Calculated properties

We ran HISS on interstitial H near the interface of SiO2 on the polar faces of 4H-SiC (model 3) (5.0 Å into the 4H-SiC from interface 1, the Si face, (0001), of 4H-SiC against SiO2, bonded to 1 C + 1 Si at charge +1, bonded to 4 Si at charge -1) (remark: one site in one model; shallow levels aren't counted; its depth differs with its charge) and found that its stable charge with the Fermi level at the VBM of 4H-SiC is 1 e and its stable charge with the Fermi level at the CBM of 4H-SiC is -1 e.